First-principles data

Q: What does LC-ωPBE-D3(BJ)/SMD//B3LYP-D4 give for the conversion of HCl and Se(GeH$_{3}$)(GeH$_{2}$OH) to SeH(GeH$_{3}$) and GeH$_{2}$Cl(OH) in an aqueous medium (solutes in molecular (undissociated) form, 1 M in pure water, implicit solvation only) (remark: checked against only a few measurements)?
A: The reaction free energy at 25 °C is -20.8 kJ mol⁻¹.

Task: estimate the r²SCAN result for a Zn atom (bonded to 5 O; 3.59 Å from the defect) at interstitial H (charge -1; as H on metal; nearest metals Zn at 1.7 Å, In at 1.9 Å, In at 2.7 Å, In at 3.1 Å and In at 3.2 Å) in amorphous indium-zinc oxide (2:1 In:Zn) (remark: not checked against measurements; a learned potential made the glass; usually not the lowest form at this charge; without the cell's charged background, about 0.2 eV higher per unit of positive charge; with the core hole its sign may differ).
Answer: initial-state Zn 1s core-level binding energy shift relative to the Zn average in the defect-free film -0.86 eV and defect-induced initial-state shift in the Zn 1s binding energy of the same atom -0.10 eV

Q: What does r2SCAN on HSE06 geometries give for Os on the Hf site in baddeleyite-type hafnium oxide (charge +2, spin 1, about C1 symmetry, nucleus: O with 1 Os at 2.09 Å, 3 Hf at 2.22 to 2.30 Å and 2 O at 2.38 to 2.39 Å, 2.09 Å from the atom with the most spin) (remark: in a test radical the isotropic part was over 25% off the all-electron value)?
A: The isotropic part of the ¹⁷O hyperfine tensor is -0.41 MHz and the ¹⁷O anisotropic HFCC A$_{aniso}$ (A∥ = A$_{iso}$ + 2A_aniso) is 2.59 MHz.

Q: What does ωB97M-V//ωB97X-D3(BJ) give for the gas-phase dissociation TeMe(NEt2) → TeMe + NEt2 (remark: not checked against measurements)?
A: The BDE at 0 K is 1.62 eV.

Q: What does r²SCAN give for Ca on the Zr site next to Ge on the Zr site in monoclinic zirconia (P2$_{1}$/c) (net charge -2 e) (remark: such values missed their lab check)?
A: The initial-state O 1s core-level binding energy shift relative to the pristine crystal for an atom 0.9 Å from the defect center is -0.65 eV, the initial-state O 1s core-level binding energy shift relative to the pristine crystal for an atom 2.2 Å from the defect center is -0.09 eV, the initial-state O 1s core-level binding energy shift relative to the pristine crystal for an atom 2.4 Å from the defect center is -0.08 eV, the initial-state O 1s core-level binding energy shift relative to the pristine crystal for an atom 2.5 Å from the defect center is -0.68 eV, the O 1s BE shift vs. the defect-free crystal in the initial-state approximation (single atom 3.1 Å from the defect centre, 3rd highest in value of 3 environments at this distance) is -0.88 eV and the O 1s BE shift vs. defect-free bulk in the initial-state approximation (single atom 3.1 Å from the defect centre, 2nd highest in value of 3 environments at this distance) is -0.54 eV.

Q: What does r²SCAN give for a Si-centred dangling bond with O₂Si back-bonds near the interface of SiO$_{2}$ grown on Si(111) (1.4 Å into the amorphous SiO2 from interface 1, total charge 0, reaction: Si-H → bare Si + H in a nearby bond) (remark: one path at one site in one model; the end is hardly a minimum; the products have a lower arrangement; only H's modes are counted, with one too many at the saddle; the same calculation in HSE06 missed its lab check)?
A: The ΔZPE of the forward barrier for H is -0.038 eV, the ΔE$_{ZPE}$‡ (forward, D) is -0.027 eV, the ΔZPE of the reverse barrier with hydrogen is -0.003 eV, the ΔZPE of the reverse barrier with deuterium is -0.002 eV, the ZPE correction to the reaction energy (H) is -0.036 eV and the ΔZPE of reaction for D is -0.025 eV.

Task: estimate the r2SCAN+rVV10 with PBEsol's Born charges and ε∞ result for rutile TiO2 with 1 Bi for Ti and 1 F for O in 16 formula units (lowest arrangement found, stress-free, space group Fmm2, the ideal rutile cell's axes a ≤ b, single domain at 0 K and fixed strain) (remark: this method missed its lab check; the rutile cell can't hold a distortion that may lower it; functionals disagree on whether it's polar; the cell is polar, so this may be a frozen ferroelectric's response; undoped rutile TiO2 comes out much too soft).
Answer: large-signal permittivity along c over ±1 MV/cm 231, P$_{c}$(E$_{c}$ = 1 MV/cm) − P$_{c}$(0) for a field along c 20.35 μC/cm² and stored energy density at 1 MV/cm along the c axis 8.68 J/cm³

Q: What does dielectric-dependent r2SCAN hybrid on r2SCAN geometries give for S on As's site at the As core of the 90° Shockley partial in AlAs (F-43m) (Burgers vector 1/6⟨112⟩, line along ⟨110⟩, glide plane (111), core structure: glide set, with the double-period reconstruction, one defect per 16.1 Å of line) (remark: the same calculation in r2SCAN missed its lab check in Si; includes the potential of a charged line, which depends on the cell)?
A: The E$_{b}$ to the dislocation (E$_{b}$ > 0 attractive), E$_{F}$ at midgap, q$_{core}$ = -1, q$_{bulk}$ = +1 is 1.03 eV.

Q: What does r²SCAN give for (111) cleavage with P replacing Si atoms at the fracture plane in cubic cobalt disilicide (CoSi$_{2}$) (Fm$\bar{3}$m) (fluorite prototype, 2.05 P/nm² or 1 per 4 primitive cells in the plane, uncharged cell, cleavage between planes with d = 1.53 Å, Si outermost on both fracture surfaces)?
A: The unrelaxed separation energy at an opening displacement of 0.25 Å is 0.410 J m⁻², the unrelaxed separation energy at an opening displacement of 0.4 Å is 0.838 J m⁻², the unrelaxed separation energy at an opening displacement of 0.45 Å is 0.983 J m⁻², the unrelaxed separation energy at an opening displacement of 0.65 Å is 1.535 J m⁻², the unrelaxed separation energy at an opening displacement of 0.9 Å is 2.109 J m⁻² and the unrelaxed separation energy at an opening displacement of 1.4 Å is 2.767 J m⁻².

Task: estimate the r²SCAN result for Rh on the Os site in cubic Al1 Os1 (Pm$\bar{3}$m) (remark: not checked against measurements).
Answer: solution energy of Rh relative to bulk Rh and bulk Os -1.45 eV

Q: What does LDA give for a perovskite superlattice with BaTiO$_{3}$ and BaZrO$_{3}$ layered parallel to the (001) plane (1:1 cation layers per repeat, no external stress) (remark: not checked against measurements)?
A: The ΔE$_{f}$ w.r.t. 0.5 BaTiO$_{3}$ + 0.5 BaZrO$_{3}$ (both perovskite) is 48.1 meV per formula unit.

Q: What does r2SCAN ΔSCF on r2SCAN+rVV10 geometries give for an N atom (bonded to 2 C and Zr) of intact adsorbed Zr(NEtMe)4 on clean Mo(110) (at a coverage of 0.65/nm²) (remark: not checked against measurements)?
A: The initial-state part of the N 1s shift (relative to N bonded to 2 C and Zr in gaseous Zr(NEtMe)4, after adding the adsorbate-free surface's work function) is 1.63 eV.

Q: What does r2SCAN-D4//ωB97X-D3(BJ) give for gaseous GaCpMe2 (name: (cyclopentadienyl)dimethylgallium) (remark: not checked against measurements)?
A: The adiabatic electron affinity EA_ad is 0.24 eV and the E(neutral) − E(anion) at the anion's equilibrium geometry is 1.24 eV.

Task: estimate the HSE06 on r2SCAN geometries result for a Ga atom (bonded to 4 O at 1.79 to 1.92 Å) in amorphous In-Ga-Zn oxide (In:Ga:Zn = 4:1:1) (defect-free, quenched sample 6) (remark: such values missed their lab check; a learned potential made the glass; the sign means little, as η is near 1).
Answer: nuclear quadrupole coupling constant C_Q of ⁷¹Ga -20.1 MHz

Q: What does HSE06 on r2SCAN geometries give for a Ga atom (bonded to 5 O; 3.02 Å from the defect) at an O vacancy (charge 0; the missing O was bonded to 3 Ga; nearest metals Ga at 1.5 Å, Ga at 1.5 Å, Ga at 2.4 Å, Ga at 3.0 Å and Ga at 3.0 Å) in amorphous indium-gallium oxide (1:2 In:Ga) (remark: such values missed their lab check; a learned potential made the glass)?
A: The nuclear quadrupole coupling constant C_Q of ⁷¹Ga is -7.3 MHz.

Task: estimate the PBEsol on r2SCAN geometries result for lithium interstitial in amorphous Ni$_{60}$Nb$_{40}$ (atom relaxed after insertion at the largest voids, unweighted mean over sites) (remark: not checked against measurements; a learned potential made the glass).
Answer: formation energy in the Li-rich limit (bulk Li reference) 0.97 eV

Task: estimate the r2SCAN+rVV10 result for the etch step (*Ge)2(*GeI)GeI + I(g) → (*Ge)2GeI2 + *GeI• (I• breaking the Ge-Ge dimer bond) on germanium (100)-(2×1) with a single iodine on each dimer atom (1.28 nm² surface cell) (remark: this method missed its lab check on barriers; a barrierless path may exist; its electronic state is in doubt; semilocal DFT tends to lower or remove radicals' barriers; the product isn't quite the equation's).
Answer: reverse activation barrier relative to an intermediate 0.53 eV

Task: estimate the RPBE//rev-vdW-DF2 result for the reaction Ta(CH$_{3}$)$_{3}$Cl$_{2}$* → Ta(CH$_{3}$)$_{3}$Cl* + Cl* on Al-terminated Al$_{3}$Ta(110) precovered with 7.2 CH$_{3}$ per nm² (surface cell area 1.4 nm²) (remark: the layer has a lower arrangement that the search missed; only an estimate, as no saddle converged; the reactant is unbound in this method, so this means little).
Answer: barrier height from the adsorbed reactant to the transition state 2.84 eV

Task: estimate the binary-encounter-Bethe (BEB) theory on G0W0 levels//ωB97X-D3(BJ) result for gaseous GeF4(thf) (name: tetrafluoro(tetrahydrofuran)germanium) (remark: not checked against measurements).
Answer: σ$_{ion}$ (total, electron impact, 12 eV) 0.0133 Å², σ$_{ion}$ (total, electron impact, 15 eV) 0.571 Å², σ$_{ion}$ (total, electron impact, 20 eV) 3.74 Å², σ$_{ion}$ (total, electron impact, 30 eV) 9.80 Å², σ$_{ion}$ (total, electron impact, 50 eV) 15.9 Å² and σ$_{ion}$ (total, electron impact, 70 eV) 18.0 Å²

Task: estimate the rev-vdW-DF2 result for the reaction Al(N(CH3)2)3* → Al(N(CH3)2)2* + N(CH3)2* on Al-terminated RuAl(100) precovered with 2.5 (Cp) per nm² (surface cell area 1.61 nm²) (remark: this method missed its lab check on clean surfaces' barriers).
Answer: barrier height from the adsorbed reactant to the transition state 0.90 eV

Task: estimate the DD-PBE0 on r2SCAN+rVV10 geometries result for anatase TiO2 with 1 La for Ti and 1 interstitial Li in 16 formula units (lowest arrangement found, stress-free, space group P1) (remark: not checked against measurements).
Answer: calculated E$_{gap}$ 3.53 eV

Q: What does HSE06 give for Re on In's site in InAl7N8 (Cm) (an ordered alloy) (remark: spin-orbit coupling matters here, and is left out; less sure for a partly filled d or f shell; a charge may not be stable; the host's gap may be too narrow)?
A: The (4+/3+) transition level above the valence band is 0.13 eV and the (4+/3+) transition level below the conduction band is 4.41 eV.

Task: estimate the r²SCAN result for interstitial H in amorphous In-Hf oxide (In:Hf = 5:1) (charge -1, as a hydroxyl whose O is bonded to In at 2.12 Å, Hf at 2.25 Å, with the next O 1.66 Å from H) (remark: a learned potential made the glass; this method's wavenumbers just missed their lab check).
Answer: calculated harmonic O-H stretch frequency 3256 cm^-1, O–H bond length 0.985 angstrom and net Bader charge of H 0.61 e

Q: What does rev-vdW-DF2 give for SiIOCH(CH$_{2}$N(CH$_{3}$)$_{2}$)(CH$_{3}$)(ads) → dmap(ads) + SiI(ads) on NiSi(010) with Ni/Si termination (axes b < a < c) (dmap: 1-dimethylamino-2-propoxide) (remark: the saddle has no imaginary mode on a rigid slab)?
A: The TS O···Si distance (bond cleavage) is 2.03 angstrom, the net adsorbate charge at the transition state from Bader analysis is -0.52 e and the ZPE correction to E$_{a}$,fwd is -0.01 eV.

Q: What does RPBE//rev-vdW-DF2 give for CHC(O)CCHCO(a) → CHCC(CH)O(a) + CO(a) on the iridium (100) surface?
A: The barrier height from the adsorbed reactant to the transition state is 0.23 eV.

Q: What does DD-r2SCAN give for a substitutional Al atom next to Cr in an interstitial position in diamond cubic silicon (total spin moment of 4 μB in the +1 charge state and 5 μB in the 0 charge state)?
A: The ΔQ (+1/0) is 0.99 amu^½ Å and the largest atom displacement on changing charge state, +1/0 is 0.06 angstrom.

Q: What does r2SCAN molecular dynamics give for a recoiling Sb atom in Sb2Te3 (tetradymite structure, bonded to 6 Te, 140-atom cell at 0 K, at r2SCAN+rVV10's lattice, kicked about 3° off [000-1], 49° from pointing at a bonded neighbour, on a line that passes 2.3 Å from the Sb atom 4.0 Å ahead)?
A: The peak displacement of the struck atom (4.8 eV recoil) is 1.87 angstrom, the peak displacement of the struck atom (5.26 eV recoil) is 2.04 angstrom, the peak displacement of the struck atom (5.76 eV recoil) is 2.82 angstrom and the peak displacement of the struck atom (6.91 eV recoil) is 3.34 angstrom.

Q: What does rev-vdW-DF2 give for the reaction SiH3CH3* → CH3* + SiH3* on Si-terminated tetragonal MoSi2(112) precovered with 6.5 CH3 per nm² (surface cell area 1.24 nm²) (remark: this method missed its lab check on clean surfaces' barriers; the surface itself rearranges; the layer rearranges into a lower form than its reference; the layer has a lower arrangement that the search missed; the barrier may be far too high, as the path may not begin at the reactant's lowest pose; counts from the reactant's rearranged layer; the top may be too high, as its layer is in a higher form than the reactant's; may include a further rebuilding of the surface)?
A: The barrier height from the adsorbed reactant to the transition state is 2.90 eV.

Q: What does rev-vdW-DF2 give for subsurface interstitial F under the Rh(100) surface (the most weakly bound atom of an adsorbed layer of 10.4 F atoms/nm² (6 per cell), with the others left on the surface, most stable site 2.15 to 4.3 Å deep) (remark: this method missed its lab check on pure metals)?
A: The relative energy (on-surface fluorine taken as zero) is 4.70 eV.

Task: estimate the LDA result for Gd,F-codoped polar orthorhombic HfO$_{2}$ (Pca2₁) with Gd on 12.5% of cation sites and F on 6.25% of anion sites (no applied stress, random alloy modelled by one Hf$_{28}$Gd$_{4}$O$_{60}$F$_{4}$ SQS, single-domain, axis convention: 1 the longest axis, 3 parallel to P on the fluorite-referenced branch) (remark: not checked against measurements).
Answer: piezoelectric stress constant e33 -1.30 C m⁻², piezoelectric stress constant e31 -0.84 C m⁻², piezoelectric stress constant e32 -1.09 C m⁻², piezoelectric stress constant e15 -0.06 C m⁻² and piezoelectric stress constant e24 0.72 C m⁻²

Q: What does PBEsol on HSE06 geometries give for B on Al's site next to Si on Al's site in wurtzite AlN (P63mc) (charge 0, spin 1/2, about C1 symmetry, nucleus: Al with 4 N at 1.88 to 1.95 Å, 3.21 Å from the atom with the most spin) (remark: the isotropic part lacks core polarization)?
A: The ²⁷Al isotropic hyperfine coupling constant is 102 MHz and the ²⁷Al dipolar hyperfine coupling b (A$_{∥}$ = a$_{iso}$ + 2b) is 2.86 MHz.

Q: What does HSE06 (partly with r2SCAN force constants) + T-matrix and Boltzmann transport give for W on the Ga site in α-gallium oxide (defect charge +3, conc. 1E20 cm-3, w/o free-carrier scattering, directional avg.) (remark: the same calculation in r2SCAN missed its lab check on dopants that give free carriers; the defect's scattering is probably a little low)?
A: The lattice thermal conductivity κ$_{L}$ at 300 K including only the force-constant perturbation of the defect is 12.4 W/(m·K).